Compound, Space group, System, Theory, Result
Hf2PtSe3Te3, Cm, "atomically thin sheet, thickness 1 layer", HSE06+D3, mean distance to the nearest neighbour 2.632 Å; height between the outermost atoms 3.651 Å; lattice constant a 3.844 Å; lattice constant b 19.37 Å
YBiO3(0001) surface, R-3, 14.8 Å thick, HSE06, mean distance to the nearest neighbour 2.213 Å; distance between the film's outermost nuclei 12.59 Å; shortest distance between two atoms 2.108 Å
CdAs2(010) surface, P21/c, 8.0 Å thick, r2SCAN, mean distance to the nearest neighbour 2.503 Å; distance between the film's outermost nuclei 8.428 Å; shortest distance between two atoms 2.440 Å
RuPtP(110) surface, F-43m, 11.8 Å thick, r2SCAN, mean distance to the nearest neighbour 2.356 Å; distance between the film's outermost nuclei 9.819 Å; shortest distance between two atoms 2.280 Å
InSbS, C2/m, "atomically thin sheet, N = 2 layers", r²SCAN+D3(BJ), mean distance to the nearest neighbour 2.623 Å; height between the outermost atoms 8.783 Å; mean spacing of the layers 5.647 Å
Mg3Zn2In(110) surface, P4/mmm, 4.6 Å thick, r2SCAN, mean distance to the nearest neighbour 2.842 Å; distance between the film's outermost nuclei 3.402 Å; shortest distance between two atoms 2.726 Å
MoPd2(100) surface, Cmcm, 8.2 Å thick, r2SCAN, mean distance to the nearest neighbour 2.711 Å; distance between the film's outermost nuclei 6.842 Å; shortest distance between two atoms 2.698 Å
Sc6AgTe2(10-10) surface, P-62m, 13.5 Å thick, r2SCAN, mean distance to the nearest neighbour 2.886 Å; distance between the film's outermost nuclei 11.51 Å; shortest distance between two atoms 2.747 Å
Ru3Pt2Ag(010) surface, Cm, 5.4 Å thick, r2SCAN, mean distance to the nearest neighbour 2.521 Å; distance between the film's outermost nuclei 4.477 Å; shortest distance between two atoms 2.385 Å
MgPb3S3Se(010) surface, Cm, 6.1 Å thick, HSE06, mean distance to the nearest neighbour 2.609 Å; distance between the film's outermost nuclei 4.243 Å; shortest distance between two atoms 2.333 Å
CaPd2Sn, Pna21, "(100) surface, 11.2 Å film", r2SCAN, mean distance to the nearest neighbour 2.721 Å; distance between the film's outermost nuclei 10.21 Å; shortest distance between two atoms 2.592 Å
InB3N4(11-20) surface, P3m1, 6.9 Å thick, HSE06, mean distance to the nearest neighbour 1.584 Å; distance between the film's outermost nuclei 6.742 Å; shortest distance between two atoms 1.405 Å
Sc4Rh5In(110) surface, P4/mmm, 4.5 Å thick, r2SCAN, mean distance to the nearest neighbour 2.619 Å; distance between the film's outermost nuclei 2.755 Å; shortest distance between two atoms 2.577 Å
ZrTe2, R-3m, "atomically thin sheet, N = 4 layers", r²SCAN+D3(BJ), mean distance to the nearest neighbour 2.904 Å; height between the outermost atoms 24.48 Å; mean spacing of the layers 6.977 Å
ZrNi4P2, P42/mnm, "(001) surface, 3.5 Å film", r2SCAN, mean distance to the nearest neighbour 2.255 Å; distance between the film's outermost nuclei 2.086 Å; shortest distance between two atoms 2.192 Å
SrRh2Ga2(100) surface, P4/nmm, 4.3 Å thick, r2SCAN, mean distance to the nearest neighbour 2.527 Å; distance between the film's outermost nuclei 2.759 Å; shortest distance between two atoms 2.366 Å
LaPd4Sn2(001) surface, P42/mnm, 8.5 Å thick, r2SCAN, mean distance to the nearest neighbour 2.730 Å; distance between the film's outermost nuclei 7.184 Å; shortest distance between two atoms 2.644 Å
CaSc4Zn5(110) surface, P4/mmm, 9.5 Å thick, r2SCAN, mean distance to the nearest neighbour 2.841 Å; distance between the film's outermost nuclei 8.129 Å; shortest distance between two atoms 2.718 Å
Ti3Mo5(010) surface, C2/m, 9.0 Å thick, r2SCAN, mean distance to the nearest neighbour 2.650 Å; distance between the film's outermost nuclei 6.825 Å; shortest distance between two atoms 2.622 Å
BaLa3(110) surface, P4/mmm, 13.1 Å thick, r2SCAN, mean distance to the nearest neighbour 3.623 Å; distance between the film's outermost nuclei 12.09 Å; shortest distance between two atoms 3.408 Å
Y4PdNi(001) surface, C2/c, 10.2 Å thick, r2SCAN, mean distance to the nearest neighbour 2.732 Å; distance between the film's outermost nuclei 8.707 Å; shortest distance between two atoms 2.615 Å
CeOsSi3, I4mm, "(100) surface, 8.3 Å film", r2SCAN, mean distance to the nearest neighbour 2.488 Å; distance between the film's outermost nuclei 6.455 Å; shortest distance between two atoms 2.304 Å
Sb6STe8, Cm, "atomically thin sheet, N = 2 layers", HSE06+D3, mean distance to the nearest neighbour 2.911 Å; height between the outermost atoms 17.70 Å; mean spacing of the layers 10.31 Å
ZrTaC, C2/m, "(110) surface, 9.1 Å film", r2SCAN, mean distance to the nearest neighbour 2.162 Å; distance between the film's outermost nuclei 8.268 Å; shortest distance between two atoms 2.073 Å
Ca4La2As3O2(101) surface, I4/mmm, 8.9 Å thick, r2SCAN, mean distance to the nearest neighbour 2.530 Å; distance between the film's outermost nuclei 8.451 Å; shortest distance between two atoms 2.272 Å
Nb2WCrC2(110) surface, P4mm, 6.7 Å thick, r2SCAN, mean distance to the nearest neighbour 2.062 Å; distance between the film's outermost nuclei 4.742 Å; shortest distance between two atoms 1.923 Å
Ti3VC3(001) surface, Cmcm, 6.5 Å thick, r2SCAN, mean distance to the nearest neighbour 2.019 Å; distance between the film's outermost nuclei 4.547 Å; shortest distance between two atoms 1.935 Å
VMo5, Cmmm, "(100) surface, 8.8 Å film", r2SCAN, mean distance to the nearest neighbour 2.621 Å; distance between the film's outermost nuclei 6.496 Å; shortest distance between two atoms 2.593 Å
HfCoAs(010) surface, Pnma, 9.4 Å thick, r2SCAN, mean distance to the nearest neighbour 2.443 Å; distance between the film's outermost nuclei 8.055 Å; shortest distance between two atoms 2.233 Å
Pd3Ni(0001) surface, P63/mmc, 6.6 Å thick, r2SCAN, mean distance to the nearest neighbour 2.645 Å; distance between the film's outermost nuclei 4.428 Å; shortest distance between two atoms 2.583 Å
In3SbS6(010) surface, P21/m, 7.7 Å thick, r2SCAN, mean distance to the nearest neighbour 2.450 Å; distance between the film's outermost nuclei 8.032 Å; shortest distance between two atoms 2.388 Å
ZrCuGa(11-20) surface, P-6m2, 4.1 Å thick, r2SCAN, mean distance to the nearest neighbour 2.612 Å; distance between the film's outermost nuclei 2.552 Å; shortest distance between two atoms 2.576 Å